Relaxed structures from a DFT study of these cases:
- a Si dangling bond (backed by three N) with Sb in place of the Si near the interface of Si3N4 on the polar faces of GaN
- a Si dangling bond (backed by three N) near the interface of Si3N4 on the polar faces of GaN

They can include metastable forms and reference structures, such as a clean host or a free molecule. Learned potentials proposed many of the starting structures, and made any amorphous part.

A periodic cell (Ga75H20N146SbSi49, charge -2), relaxed in r2SCAN:
291
Lattice="11.4786 0 0 -0.4415 11.4701 0 -0.2932 -0.2245 23.9293" pbc="T T T"
H 8.223 7.361 0.01
H 7.311 10.306 0.032
N 10.171 1.232 0.436
N 0.082 6.646 0.569
N 9.209 4.427 0.681
N 6.999 2.015 0.801
N 3.826 2.723 0.791
N 6.185 5.139 0.809
N 10.572 9.662 0.803
N 4.313 11.114 0.793
N 1.712 0.448 0.912
N 0.765 3.583 0.851
N 3.072 5.819 0.933
N 5.285 8.139 0.941
N 2.192 8.883 0.867
N 8.379 7.402 1.036
N 7.436 10.44 1.026
Ga 8.748 2.538 1.218
Ga 5.7 3.306 1.213
Ga 9.252 10.991 1.322
Ga 6.537 0.319 1.418
Ga 0.414 1.698 1.351
Ga 2.604 4.105 1.432
Ga 10.967 4.9 1.421
Ga 4.782 6.292 1.427
Ga 1.803 7.06 1.401
Ga 10.19 7.866 1.368
Ga 0.864 10.201 1.409
Ga 3.409 0.942 1.462
Ga 7.885 5.587 1.504
Ga 3.935 9.379 1.532
Ga 7.036 8.646 1.581
N 0.365 1.765 3.346
N 8.815 2.531 3.264
N 5.664 3.309 3.301
N 10.142 7.879 3.349
N 9.239 10.96 3.313
N 6.548 0.227 3.392
N 3.496 0.98 3.421
N 2.584 4.026 3.401
N 10.988 4.858 3.354
N 7.915 5.574 3.441
N 4.827 6.36 3.421
N 1.707 7.122 3.391
N 0.832 10.146 3.39
N 7.021 8.645 3.494
N 3.922 9.398 3.45
Ga 7.009 2.047 3.899
Ga 1.7 0.482 3.976
Ga 10.1 1.264 3.987
Ga 3.937 2.776 3.995
Ga 0.824 3.533 3.988
Ga 9.236 4.284 3.992
Ga 6.119 5.053 3.995
Ga 3.043 5.828 3.972
Ga -0.034 6.623 4.035
Ga 8.379 7.364 4.025
Ga 2.137 8.889 4.045
Ga 10.549 9.674 3.992
Ga 7.468 10.464 4.005
Ga 5.247 8.114 4.073
Ga 4.366 11.195 4.059
N 7.015 2.013 5.909
N 1.699 0.478 5.965
N 10.102 1.243 5.963
N 3.918 2.767 5.968
N 0.823 3.529 5.957
N 9.233 4.29 5.952
N 6.127 5.053 5.961
N 3.032 5.824 5.956
N -0.054 6.599 5.988
N 8.358 7.371 5.978
N 5.24 8.12 6.014
N 2.142 8.897 5.996
N 10.541 9.67 5.958
N 7.465 10.441 5.968
N 4.356 11.183 6.01
Ga 6.573 0.24 6.589
Ga 3.458 0.993 6.61
Ga 0.39 1.751 6.617
Ga 8.766 2.509 6.577
Ga 5.687 3.266 6.577
Ga 2.591 4.041 6.59
Ga 10.994 4.803 6.597
Ga 7.895 5.572 6.554
Ga 4.797 6.316 6.592
Ga 1.726 7.102 6.6
Ga 10.116 7.898 6.611
Ga 7.018 8.649 6.58
Ga 3.908 9.395 6.618
Ga 0.821 10.175 6.627
Ga 9.226 10.933 6.613
N 8.762 2.508 8.539
N 5.674 3.25 8.539
N 7.887 5.579 8.502
N 4.795 6.302 8.549
N 1.724 7.102 8.546
N 7.005 8.642 8.53
N 6.555 0.21 8.56
N 3.451 0.982 8.574
N 0.394 1.74 8.598
N 2.584 4.03 8.558
N 11 4.801 8.553
N 10.117 7.918 8.565
N 3.898 9.372 8.561
N 0.822 10.162 8.603
N 9.221 10.921 8.579
Ga 9.209 4.312 9.125
Ga -0.048 6.612 9.144
Ga 8.34 7.366 9.124
Ga 5.241 8.095 9.14
Ga 10.091 1.24 9.193
Ga 6.997 1.992 9.186
Ga 3.905 2.764 9.211
Ga 0.84 3.524 9.241
Ga 6.136 5.029 9.152
Ga 3.02 5.811 9.196
Ga 2.14 8.872 9.228
Ga 7.448 10.412 9.191
Ga 4.324 11.157 9.173
Ga 1.713 0.456 9.281
Ga 10.552 9.692 9.293
N 8.346 7.38 11.041
N 10.063 1.245 11.134
N 9.198 4.345 11.051
N 6.144 4.989 11.106
N 3.005 5.807 11.143
N -0.06 6.638 11.064
N 5.247 8.054 11.078
N 4.278 11.101 11.11
N 6.993 1.966 11.155
N 3.898 2.763 11.167
N 0.828 3.53 11.239
N 2.147 8.836 11.185
N 7.43 10.399 11.16
N 1.717 0.43 11.263
N 10.555 9.746 11.329
Ga 6.476 0.161 11.718
Ga 8.774 2.568 11.694
Ga 10.96 4.87 11.657
Ga 7.872 5.626 11.721
Ga 4.798 6.256 11.7
Ga 10.091 7.899 11.745
Ga 7 8.59 11.709
Ga 5.668 3.222 11.777
Ga 1.674 7.052 11.822
Ga 3.934 9.289 11.757
Ga 3.487 0.969 11.862
Ga 0.351 1.712 11.85
Ga 2.603 4.056 11.921
Ga 9.126 11.004 11.877
Ga 0.931 10.106 12.021
H 3.728 1.11 13.436
H 0.203 1.507 13.383
N 6.097 -0.01 13.545
N 8.946 2.94 13.545
N 10.787 5.189 13.587
N 8.077 5.764 13.638
N 5.008 6.098 13.591
N 9.99 7.808 13.639
N 6.982 8.27 13.595
N 1.391 7.109 13.74
N 4.052 8.673 13.743
N 2.939 4.276 13.789
N 9.023 -0.025 13.927
N 5.574 3.128 13.861
H -0.023 4.52 14.008
N 1.555 9.791 13.96
H 6.543 3.381 14.088
Si 9.147 4.56 14.086
H 4.249 9.606 14.14
Si 8.395 7.407 14.166
Si 5.49 7.603 14.198
Si 4.542 4.647 14.348
Si -0.227 6.822 14.281
H 0.448 2.629 14.444
Si 2.375 8.313 14.488
H 9.319 10.947 14.483
Si 5.6 1.318 14.589
Si 6.953 11.157 14.619
Si 8.836 1.698 14.704
N 0.545 3.379 15.132
N 7.26 1.359 15.269
Si 2.165 3.892 15.262
Si 0.868 10.555 15.259
N 1.496 0.764 15.482
N 9.202 4.298 15.747
N 10.644 10.601 15.682
N 3.357 2.713 15.816
N 4.643 0.438 15.886
N 10.099 1.807 15.892
N 5.682 7.633 15.902
N 8.456 7.831 15.872
N 6.58 10.159 15.925
N -0.405 6.762 16.024
N 4.684 4.824 16.067
Si 3.001 1.151 16.246
Si 10.616 3.429 16.169
N 2.787 8.003 16.164
Si -0.119 0.76 16.286
H 9.032 5.07 16.381
N 1.933 5.235 16.391
Si 7.025 8.573 16.453
Si 9.788 7.545 16.931
Si 4.359 7.894 16.903
N 1.258 9.977 16.892
Si 5.253 10.849 16.931
Si 4.541 3.325 16.95
H 6.478 2.089 17.084
Si 3.426 5.363 17.205
Si 0.483 5.721 17.17
Si -0.394 10.152 17.314
N 4.221 9.55 17.499
N 11.078 4.169 17.606
Si 2.494 9.137 17.608
N 5.711 2.377 17.688
H 6.805 6.033 17.834
N 2.541 1.308 17.878
N -0.16 0.278 17.998
N 10.273 8.876 17.964
N 9.393 6.388 18.112
N 4.053 6.663 18.097
N 6.755 0.109 18.188
N 3.478 3.953 18.165
N 7.052 8.762 18.152
H 1.989 0.572 18.292
N 0.58 6.713 18.6
H 8.694 2.112 18.695
Si 7.907 5.945 18.808
Si 2.736 2.646 18.92
Si 7.306 10.364 18.892
Si 10.044 3.851 19.039
N 9.633 2.167 19.08
Si 5.733 1.295 19.179
N 8.337 4.359 19.262
N 2.099 8.815 19.333
Si 10.325 0.641 19.407
Si 10.553 6.456 19.427
N 8.936 10.644 19.471
Si 6.498 8.103 19.716
Si 10.05 9.237 19.684
Si 4.296 6.198 19.831
N 4.064 2.099 19.872
Si 1.608 7.226 19.931
N 1.447 2.964 20.031
N 4.48 11.236 19.969
N 5.443 4.799 20.077
N 10.963 4.892 20.076
N 2.568 5.821 20.242
N 7.481 6.836 20.249
N 4.889 7.875 20.26
N 6.626 9.721 20.335
N 6.418 2.369 20.421
Si 7.123 3.91 20.397
N 9.856 7.708 20.363
N 2.123 0.274 20.498
Si 1.202 4.6 20.641
N -0.057 9.848 20.592
Si 1.697 10.011 20.602
Si 3.768 0.652 20.782
Si 4.849 3.324 20.826
Si 4.751 9.659 20.832
N 10.947 0.903 21.097
Si 1.093 1.53 21.064
H -0.418 10.652 21.118
N 0.729 7.33 21.544
H 0.15 8.169 21.5
Si 8.638 7.339 21.599
N 3.09 9.782 21.73
Si 7.264 10.118 21.917
N 7.505 4.266 22.036
N 8.326 0.325 22.116
H 7.511 0.937 22.225
N 3.999 3.614 22.19
N 0.819 4.779 22.342
N 8.335 8.879 22.296
N 9.646 6.02 22.398
N 5.509 10.096 22.425
N 4.016 0.881 22.461
Si 9.783 1.256 22.485
N 10.127 3.014 22.526
N 1.514 2.134 22.604
Sb 6.172 5.809 22.687
Si -0.1 6.208 22.662
Si 9.013 4.403 22.807
Si 3.294 2.36 22.987
Si 4.022 10.786 22.965
Si 0.35 3.308 23.052
H 10.184 9.413 23.711
H 1.968 8.658 23.774
H 5.01 8.02 23.853

A periodic cell (Ga75H20N146SbSi49, charge -1, net moment 1 μB), relaxed in r2SCAN:
291
Lattice="11.4786 0 0 -0.4415 11.4701 0 -0.2932 -0.2245 23.9293" pbc="T T T"
H 7.248 10.33 0.033
N 10.162 1.238 0.441
N 0.054 6.644 0.557
N 9.192 4.427 0.676
N 6.989 1.998 0.796
N 3.818 2.717 0.813
N 0.758 3.582 0.848
N 6.131 5.087 0.844
N 10.549 9.656 0.798
N 4.303 11.107 0.793
N 1.692 0.443 0.887
N 3.06 5.811 0.912
N 5.261 8.119 0.944
N 2.172 8.878 0.86
N 8.338 7.392 0.983
N 7.418 10.433 1.023
Ga 8.733 2.53 1.231
Ga 5.682 3.255 1.29
Ga 9.235 10.991 1.321
Ga 6.524 0.31 1.441
Ga 0.405 1.696 1.359
Ga 2.591 4.102 1.448
Ga 10.954 4.893 1.422
Ga 1.786 7.052 1.393
Ga 10.159 7.861 1.363
Ga 0.845 10.198 1.407
Ga 3.384 0.927 1.464
Ga 7.857 5.584 1.483
Ga 4.748 6.29 1.482
Ga 3.915 9.371 1.529
Ga 7.01 8.641 1.577
N 0.355 1.76 3.345
N 8.8 2.526 3.265
N 5.653 3.291 3.328
N 10.973 4.853 3.348
N 10.119 7.87 3.333
N 9.224 10.956 3.306
N 6.534 0.22 3.402
N 3.479 0.97 3.418
N 2.573 4.022 3.407
N 7.894 5.572 3.414
N 4.809 6.35 3.441
N 1.692 7.114 3.38
N 3.909 9.391 3.445
N 0.817 10.141 3.384
N 7.007 8.636 3.484
Ga 7.003 2.032 3.927
Ga 1.685 0.473 3.986
Ga 10.089 1.259 3.989
Ga 3.916 2.763 4.011
Ga 0.809 3.527 3.994
Ga 9.219 4.283 3.988
Ga 6.109 5.043 4.009
Ga 3.02 5.822 3.994
Ga -0.05 6.619 4.03
Ga 8.36 7.357 4.026
Ga 2.122 8.883 4.043
Ga 10.533 9.668 3.988
Ga 7.457 10.454 4.009
Ga 5.234 8.113 4.081
Ga 4.349 11.186 4.065
N 7.008 2.007 5.919
N 9.221 4.287 5.944
N 10.53 9.664 5.95
N 1.689 0.473 5.966
N 10.094 1.239 5.959
N 3.906 2.761 5.974
N 0.812 3.525 5.957
N 6.119 5.047 5.964
N 3.02 5.819 5.963
N -0.065 6.597 5.979
N 8.347 7.364 5.972
N 5.231 8.117 6.014
N 2.131 8.892 5.991
N 7.456 10.434 5.966
N 4.346 11.178 6.01
Ga 6.563 0.231 6.596
Ga 3.448 0.986 6.618
Ga 0.381 1.747 6.621
Ga 8.761 2.506 6.581
Ga 5.677 3.259 6.586
Ga 2.58 4.035 6.599
Ga 10.983 4.8 6.596
Ga 7.887 5.567 6.561
Ga 4.788 6.312 6.598
Ga 1.714 7.099 6.603
Ga 10.106 7.894 6.61
Ga 7.009 8.644 6.584
Ga 3.897 9.39 6.621
Ga 0.81 10.17 6.627
Ga 9.217 10.928 6.613
N 8.759 2.506 8.539
N 5.669 3.247 8.542
N 10.995 4.8 8.549
N 7.883 5.576 8.503
N 4.791 6.299 8.55
N 1.718 7.099 8.545
N 7 8.639 8.529
N 6.55 0.206 8.562
N 3.446 0.978 8.578
N 0.389 1.738 8.598
N 2.579 4.027 8.561
N 10.111 7.916 8.561
N 3.893 9.369 8.561
N 0.817 10.16 8.6
N 9.216 10.919 8.576
Ga 9.206 4.31 9.126
Ga -0.053 6.61 9.143
Ga 8.336 7.363 9.125
Ga 5.236 8.093 9.141
Ga 10.087 1.238 9.194
Ga 6.994 1.989 9.187
Ga 3.9 2.76 9.215
Ga 0.835 3.522 9.242
Ga 6.131 5.026 9.154
Ga 3.016 5.809 9.197
Ga 2.135 8.87 9.227
Ga 7.445 10.409 9.191
Ga 4.32 11.154 9.177
Ga 1.709 0.454 9.284
Ga 10.547 9.69 9.29
N 8.346 7.38 11.04
N 10.063 1.246 11.134
N 9.198 4.344 11.051
N 6.143 4.988 11.106
N 3.006 5.807 11.142
N -0.06 6.639 11.062
N 5.248 8.053 11.078
N 4.278 11.1 11.113
N 6.994 1.964 11.156
N 3.898 2.761 11.169
N 0.828 3.53 11.239
N 2.148 8.836 11.183
N 7.431 10.399 11.159
N 1.718 0.432 11.266
N 10.555 9.746 11.324
Ga 6.477 0.159 11.717
Ga 8.774 2.567 11.694
Ga 10.96 4.87 11.653
Ga 7.872 5.625 11.718
Ga 4.798 6.257 11.699
Ga 10.092 7.9 11.739
Ga 7.001 8.591 11.706
Ga 5.669 3.221 11.774
Ga 1.676 7.053 11.816
Ga 3.934 9.288 11.754
Ga 3.49 0.969 11.865
Ga 0.351 1.714 11.85
Ga 2.605 4.056 11.918
Ga 9.127 11.004 11.873
Ga 0.932 10.106 12.013
H 3.751 1.116 13.441
H 0.201 1.512 13.384
N 6.104 -0.014 13.547
N 8.948 2.944 13.546
N 10.792 5.193 13.583
N 8.081 5.768 13.636
N 5.015 6.1 13.591
N 9.996 7.812 13.635
N 6.987 8.277 13.594
N 1.4 7.113 13.737
N 4.059 8.674 13.742
N 2.953 4.273 13.788
N 9.028 -0.021 13.927
N 5.582 3.128 13.86
H -0.016 4.526 14
N 1.568 9.797 13.953
H 6.554 3.378 14.082
Si 9.151 4.564 14.082
H 4.258 9.61 14.132
Si 8.4 7.411 14.158
Si 5.497 7.605 14.194
Si 4.557 4.646 14.343
Si -0.219 6.825 14.269
H 0.454 2.642 14.434
Si 2.383 8.319 14.481
H 9.327 10.952 14.478
Si 5.605 1.318 14.582
Si 6.961 11.158 14.619
Si 8.84 1.701 14.702
N 0.556 3.385 15.13
Si 0.888 10.572 15.246
N 7.264 1.36 15.271
Si 2.178 3.892 15.256
N 1.514 0.781 15.48
N 9.211 4.309 15.746
N 10.663 10.618 15.666
N 3.371 2.722 15.827
N 4.653 0.442 15.892
N 10.105 1.817 15.893
N 5.692 7.636 15.902
N 8.465 7.837 15.866
N 6.592 10.162 15.93
N -0.389 6.766 16.015
N 4.706 4.826 16.067
Si 10.624 3.438 16.161
N 2.797 8.012 16.164
Si -0.104 0.777 16.273
Si 3.015 1.159 16.251
H 9.047 5.088 16.371
N 1.954 5.234 16.388
Si 7.035 8.575 16.45
Si 9.803 7.554 16.909
Si 4.37 7.905 16.896
N 1.278 9.997 16.884
Si 5.266 10.852 16.927
Si 4.558 3.33 16.951
H 6.48 2.078 17.08
Si 3.447 5.369 17.195
Si 0.504 5.728 17.152
Si -0.375 10.168 17.291
N 4.235 9.555 17.507
N 11.092 4.178 17.601
Si 2.505 9.147 17.599
N 5.721 2.375 17.693
H 6.811 6.043 17.85
N 2.555 1.323 17.885
N 10.294 8.889 17.938
N -0.151 0.286 17.991
N 9.406 6.401 18.098
N 4.065 6.67 18.092
N 6.777 0.11 18.191
N 3.512 3.972 18.18
N 7.068 8.757 18.157
H 1.997 0.59 18.296
H 8.733 2.116 18.643
N 0.608 6.722 18.585
Si 7.929 5.956 18.803
Si 2.743 2.668 18.918
Si 7.325 10.362 18.891
Si 10.065 3.857 19.03
N 9.646 2.176 19.088
Si 5.761 1.29 19.172
N 8.358 4.372 19.269
N 2.109 8.826 19.332
Si 10.344 0.652 19.404
Si 10.58 6.465 19.388
N 8.956 10.649 19.479
Si 10.091 9.266 19.643
Si 6.513 8.1 19.723
Si 4.288 6.222 19.812
N 4.052 2.124 19.899
Si 1.616 7.242 19.933
N 1.45 2.987 20.026
N 4.5 11.26 19.97
N 10.967 4.913 20.068
N 5.455 4.846 20.154
N 2.575 5.835 20.255
N 7.517 6.842 20.254
N 9.91 7.735 20.319
N 4.904 7.87 20.273
N 6.639 9.719 20.336
N 6.429 2.393 20.403
Si 7.161 3.917 20.403
N 2.136 0.29 20.5
Si 1.191 4.618 20.634
N -0.04 9.866 20.587
Si 1.711 10.027 20.594
Si 3.78 0.662 20.788
Si 4.885 3.315 20.812
Si 4.763 9.67 20.829
N 10.964 0.915 21.104
Si 1.112 1.55 21.065
H -0.4 10.677 21.103
Si 8.712 7.36 21.499
H 0.168 8.195 21.507
N 0.726 7.342 21.55
N 3.105 9.801 21.719
Si 7.262 10.081 21.926
N 8.352 0.278 22.144
N 7.485 4.257 22.062
N 4.153 3.618 22.259
N 0.8 4.797 22.336
N 8.264 8.775 22.314
H 7.54 0.85 22.405
N 9.6 6.031 22.374
N 5.517 10.096 22.428
N 4.034 0.893 22.465
Si 9.795 1.25 22.493
N 10.13 3.018 22.522
N 1.563 2.183 22.589
Sb 5.912 5.549 22.73
Si -0.123 6.222 22.659
Si 9.006 4.395 22.814
Si 3.337 2.371 23.013
Si 4.029 10.792 22.968
Si 0.36 3.321 23.052
H 10.181 9.409 23.706
H 1.948 8.655 23.767
H 7.956 7.25 23.895
H 4.993 7.977 23.855

A periodic cell (Ga75H20N146SbSi49, charge +2), relaxed in r2SCAN:
291
Lattice="11.4786 0 0 -0.4415 11.4701 0 -0.2932 -0.2245 23.9293" pbc="T T T"
H 7.231 10.321 0.029
N 10.162 1.238 0.444
N 0.043 6.639 0.547
N 9.182 4.418 0.679
N 6.987 1.985 0.805
N 3.832 2.726 0.826
N 0.76 3.581 0.844
N 2.17 8.875 0.839
N 10.539 9.648 0.782
N 4.298 11.11 0.786
N 1.685 0.455 0.911
N 6.098 5.039 0.86
N 3.068 5.803 0.911
N 8.304 7.371 0.931
N 5.257 8.105 0.934
N 7.414 10.421 1.016
Ga 8.735 2.52 1.256
Ga 9.229 10.983 1.326
Ga 0.378 1.71 1.381
Ga 5.691 3.216 1.386
Ga 10.945 4.89 1.429
Ga 1.772 7.057 1.388
Ga 10.132 7.852 1.355
Ga 0.833 10.178 1.399
Ga 6.529 0.289 1.46
Ga 3.397 0.925 1.481
Ga 2.579 4.089 1.473
Ga 7.844 5.573 1.474
Ga 4.756 6.302 1.522
Ga 3.913 9.365 1.52
Ga 7.003 8.633 1.578
N 0.354 1.755 3.344
N 8.795 2.518 3.267
N 10.968 4.846 3.344
N 10.108 7.861 3.313
N 9.22 10.951 3.299
N 6.532 0.212 3.406
N 3.471 0.966 3.417
N 5.652 3.274 3.364
N 2.57 4.023 3.409
N 7.88 5.565 3.394
N 1.692 7.104 3.361
N 3.906 9.385 3.431
N 0.815 10.14 3.363
N 4.8 6.34 3.451
N 7.002 8.627 3.477
Ga 1.679 0.466 4.004
Ga 10.085 1.248 3.999
Ga 7.01 2.013 3.965
Ga 3.906 2.755 4.036
Ga 0.801 3.525 4.007
Ga 9.21 4.28 3.992
Ga 6.108 5.038 4.032
Ga 3.011 5.821 4.023
Ga -0.058 6.615 4.026
Ga 8.353 7.349 4.029
Ga 2.122 8.879 4.038
Ga 10.527 9.66 3.983
Ga 7.457 10.443 4.017
Ga 5.231 8.114 4.089
Ga 4.346 11.176 4.073
N 7.007 1.999 5.933
N 9.217 4.283 5.939
N 10.531 9.658 5.939
N 1.687 0.468 5.968
N 10.093 1.235 5.957
N 3.901 2.756 5.983
N 0.811 3.52 5.958
N 6.115 5.042 5.971
N 3.016 5.815 5.972
N -0.066 6.593 5.968
N 8.345 7.356 5.966
N 5.227 8.111 6.013
N 2.128 8.887 5.98
N 7.455 10.427 5.964
N 4.342 11.174 6.009
Ga 6.562 0.221 6.605
Ga 3.445 0.978 6.629
Ga 0.378 1.741 6.63
Ga 8.763 2.503 6.59
Ga 5.675 3.254 6.599
Ga 2.575 4.032 6.613
Ga 10.979 4.798 6.596
Ga 7.887 5.564 6.569
Ga 4.786 6.311 6.609
Ga 1.707 7.098 6.608
Ga 10.103 7.889 6.607
Ga 7.008 8.637 6.587
Ga 3.893 9.384 6.624
Ga 0.807 10.162 6.63
Ga 9.217 10.922 6.613
N 8.761 2.502 8.542
N 10.994 4.797 8.548
N 7.883 5.572 8.505
N 1.717 7.096 8.546
N 7 8.633 8.527
N 6.549 0.201 8.565
N 3.446 0.976 8.584
N 0.391 1.735 8.602
N 5.668 3.242 8.55
N 2.578 4.024 8.57
N 4.79 6.296 8.556
N 10.111 7.912 8.556
N 3.892 9.365 8.56
N 0.819 10.158 8.601
N 9.218 10.917 8.572
Ga 9.206 4.305 9.128
Ga -0.055 6.607 9.141
Ga 8.337 7.361 9.123
Ga 5.238 8.091 9.141
Ga 10.088 1.233 9.196
Ga 6.997 1.983 9.188
Ga 3.9 2.756 9.217
Ga 0.832 3.519 9.243
Ga 6.132 5.024 9.155
Ga 3.015 5.807 9.198
Ga 2.135 8.867 9.224
Ga 7.448 10.403 9.185
Ga 4.321 11.149 9.174
Ga 1.708 0.452 9.288
Ga 10.546 9.686 9.283
N 8.348 7.379 11.041
N 10.069 1.245 11.138
N 9.199 4.341 11.054
N 6.146 4.987 11.11
N -0.059 6.637 11.062
N 5.25 8.05 11.081
N 4.279 11.097 11.113
N 6.997 1.958 11.159
N 3.901 2.759 11.181
N 0.831 3.53 11.246
N 3.01 5.803 11.152
N 2.148 8.833 11.183
N 7.437 10.393 11.153
N 1.725 0.435 11.281
N 10.557 9.744 11.32
Ga 10.959 4.869 11.647
Ga 6.485 0.149 11.703
Ga 8.777 2.564 11.694
Ga 7.876 5.624 11.708
Ga 4.805 6.254 11.692
Ga 10.093 7.9 11.729
Ga 7.004 8.591 11.699
Ga 3.935 9.285 11.742
Ga 5.679 3.22 11.763
Ga 1.675 7.051 11.805
Ga 3.502 0.964 11.858
Ga 0.35 1.715 11.857
Ga 2.606 4.051 11.902
Ga 9.131 11.002 11.861
Ga 0.927 10.105 11.996
H 0.2 1.532 13.396
N 6.107 -0.047 13.534
H 3.84 1.137 13.454
N 8.936 2.945 13.551
N 10.785 5.193 13.583
N 8.075 5.773 13.635
N 5.016 6.095 13.598
N 9.997 7.807 13.632
N 6.985 8.282 13.596
N 1.409 7.098 13.741
N 4.058 8.667 13.745
N 2.973 4.268 13.81
N 9.029 -0.02 13.926
N 5.589 3.125 13.866
H -0.024 4.523 13.991
N 1.56 9.784 13.953
H 6.567 3.358 14.083
Si 9.144 4.564 14.081
H 4.261 9.608 14.12
Si 8.398 7.415 14.152
Si 5.498 7.611 14.191
Si -0.221 6.818 14.264
H 0.452 2.656 14.434
Si 4.598 4.634 14.354
Si 5.591 1.296 14.533
Si 2.387 8.318 14.47
H 9.328 10.951 14.47
Si 6.965 11.147 14.606
Si 8.828 1.696 14.698
N 0.55 3.393 15.142
Si 0.881 10.568 15.241
N 7.246 1.348 15.259
Si 2.158 3.914 15.275
N 1.511 0.779 15.476
N 10.659 10.62 15.668
N 3.342 2.743 15.848
N 9.205 4.322 15.751
N 4.646 0.449 15.882
N 10.091 1.823 15.901
N 5.696 7.63 15.904
N 8.469 7.841 15.863
N 6.589 10.156 15.926
N -0.382 6.772 16.017
N 4.73 4.817 16.082
Si 3.01 1.152 16.238
Si 10.611 3.444 16.163
N 2.804 8.017 16.168
Si -0.115 0.782 16.264
H 9.045 5.11 16.364
N 1.964 5.25 16.404
Si 7.039 8.57 16.445
Si 9.806 7.563 16.9
Si 4.378 7.91 16.894
N 1.278 10.002 16.884
Si 5.271 10.857 16.904
Si 4.565 3.327 16.957
H 6.455 2.045 17.059
Si 3.465 5.374 17.197
Si 0.5 5.738 17.153
Si -0.374 10.175 17.288
N 4.231 9.565 17.501
N 11.092 4.185 17.605
Si 2.498 9.151 17.599
N 5.704 2.334 17.691
H 6.809 6.026 17.848
N 2.555 1.33 17.881
N 10.299 8.893 17.939
N -0.145 0.293 17.993
N 9.407 6.412 18.098
N 4.074 6.678 18.093
N 6.801 0.096 18.181
H 1.92 0.63 18.242
N 3.523 3.975 18.189
N 7.074 8.749 18.157
H 8.778 2.113 18.585
N 0.61 6.726 18.593
Si 7.933 5.96 18.794
Si 2.716 2.677 18.912
Si 7.345 10.349 18.887
Si 10.076 3.858 19.032
N 9.651 2.18 19.106
Si 5.809 1.253 19.155
N 8.373 4.383 19.286
N 2.111 8.831 19.334
Si 10.356 0.658 19.41
Si 10.578 6.479 19.382
N 8.966 10.653 19.492
Si 10.1 9.279 19.634
Si 6.517 8.102 19.721
Si 4.27 6.262 19.805
N 3.99 2.149 19.938
Si 1.608 7.254 19.939
N 4.963 -0.178 19.961
N 1.42 3.003 20.016
N 10.965 4.932 20.07
N 5.431 4.877 20.2
N 2.576 5.848 20.269
N 7.517 6.836 20.255
N 9.908 7.749 20.319
N 4.904 7.885 20.276
N 6.647 9.721 20.334
N 6.431 2.417 20.367
Si 7.2 3.931 20.423
N 2.137 0.299 20.494
Si 1.173 4.632 20.626
N -0.036 9.868 20.593
Si 1.71 10.039 20.584
Si 4.911 3.299 20.73
Si 3.779 0.662 20.785
Si 4.778 9.687 20.824
N 10.979 0.92 21.12
Si 1.121 1.561 21.061
H -0.4 10.677 21.115
Si 8.714 7.351 21.484
H 0.171 8.216 21.522
N 0.71 7.349 21.552
N 3.118 9.845 21.697
Si 7.261 10.072 21.931
N 7.445 4.287 22.097
N 8.364 0.263 22.157
N 4.322 3.619 22.295
N 0.803 4.808 22.332
N 8.209 8.72 22.332
N 9.582 6.018 22.364
N 5.522 10.113 22.421
H 7.562 0.806 22.502
N 4.066 0.924 22.455
Si 9.801 1.245 22.505
N 10.133 3.021 22.52
N 1.622 2.225 22.573
Sb 5.602 5.221 22.731
Si -0.138 6.225 22.663
Si 8.995 4.389 22.833
Si 3.375 2.371 23.042
Si 4.045 10.812 22.969
Si 0.368 3.333 23.052
H 1.943 8.649 23.747
H 10.175 9.405 23.691
H 4.988 7.932 23.843
H 7.961 7.324 23.852
